Q: What does DFT-PBEsol give for Zr3N2 [Immm]?
A: The density of states within about 0.4 eV of the Fermi level is 0.447 states/eV per atom.

Task: estimate the LAK result for a nitrogen-for-oxygen substitution (4-fold site) in NaC2O2 [P2_1/c] (with 6.25% nitrogen).
Answer: net spin moment of the cell 1 μB and largest spin moment on one atom 0.449 μB